DFT results

oxygen vacancy in amorphous indium–gallium–zinc oxide (In:Ga:Zn atomic ratio 5:1:6) (model 6 (162 atoms/cell)) was studied in HSE06 + transition-state theory with r2SCAN prefactors (remark: a learned potential made the glass; not checked against measurements), where its log10 of the effective defect diffusivity in cm²/s at 100 °C, Fermi level at the conduction band minimum, including trapping at charge 0 equals -13.3, its log10 of the effective defect diffusivity in cm²/s at 200 °C, Fermi level at the conduction band minimum, including trapping at charge 0 equals -10.8, its log10 of the effective defect diffusivity in cm²/s at 300 °C, Fermi level at the conduction band minimum, including trapping at charge 0 equals -9.2 and its log10 of the effective defect diffusivity in cm²/s at 400 °C, Fermi level at the conduction band minimum, including trapping at charge 0 equals -8.2. Within HSE06 ΔSCF on r2SCAN geometries, the C–Na complex (C_O–Na_i) in α-quartz silicon dioxide (space group No. 154) (charge -1, atom: O with 1 Si at 1.55 Å and 1 Na at 2.17 Å, 1.8 Å from the defect) (remark: such values missed their lab check) is found to have an O 1s XPS chemical shift relative to the defect-free host of -4.36 eV. pseudomorphic Nb on Re(0001) was studied in DFT-PBEsol (remark: the same calculation in r2SCAN+rVV10 missed its lab check on wetting), where its energy per atom to add ML 1, referenced to strain-free bulk metal (negative if wetting) equals 0.05 eV, its excess surface energy of the monolayer-covered substrate over the bare substrate, bulk-metal reference equals 0.12 J/m² and its E_buried − E_overlayer per film atom, for the first monolayer under the top substrate layer equals 0.42 eV. Within DD-PBE0, O_i in a-In-Ga-O (In:Ga = 2:1) (E_F = E_CBM, μ_O = ½E(O2), peroxide site, bond lengths at q = 0: O(1)–Ga 1.86 Å, O(1)–In 2.17 Å, O(2)–In 2.22 and 2.52 Å) (remark: a learned potential made the glass; not checked against measurements, and a related check on crystals missed; one site in one model) is found to have a formation energy at charge 0 of 0.95 eV. Within DFT-r2SCAN, an O atom (bonded to 2 In, 1 Ga and 1 Zn at 2.02 to 2.24 Å) in a-InGaZnO (In:Ga:Zn = 3:1:2) (undefected host, quenched structure no. 2) (remark: such values missed their lab check; a learned potential made the glass) is found to have an electric quadrupole coupling constant C_Q of the O-17 nucleus of 1.93 MHz and an electric field gradient asymmetry parameter of 0.74. the gas-phase dissociative electron attachment e⁻ + InMe(NiPr2) → In(NiPr2)⁻ + CH3 was studied in PBE0-D3(BJ)//ωB97X-D3(BJ) (remark: not checked against measurements), where its thermochemical threshold at 0 K equals 0.58 eV. Within LAK on r2SCAN geometries, a Ga atom (bonded to 4 O at 1.85 to 1.89 Å) in amorphous GaZnO_x (Ga/Zn = 5/1) (undefected host, quenched structure no. 1) (remark: such values missed their lab check; a learned potential made the glass) is found to have a ⁷¹Ga quadrupolar coupling constant C_Q of -14.0 MHz. Within RPBE//rev-vdW-DF2, CHCC(ads) on Al-terminated CuAl2(001), θ phase (remark: the same calculation in rev-vdW-DF2 missed its lab check; the surface itself rearranges) is found to have a formation energy (reference species: CH4(g), H2(g)) of 5.15 eV.